tetragonal NbCu2Zn3 (space group P4/mmm, No. 123) was studied in HSE12s, where its calculated bandgap equals 0.00 eV.
Within DFT-HSE06, cubic Mg7ZnSn4 (space group P-43m, No. 215) (with the lattice vectors of Mg7ZnGe4) is found to have a calculated bandgap of 0.00 eV.